* YGa2N3 in Cm, at 2.5 gigapascals: PBE calculated band gap 1.1 eV
* SnBr4 in P21/c, at 2 GPa: LDA calculated band gap 2.0 eV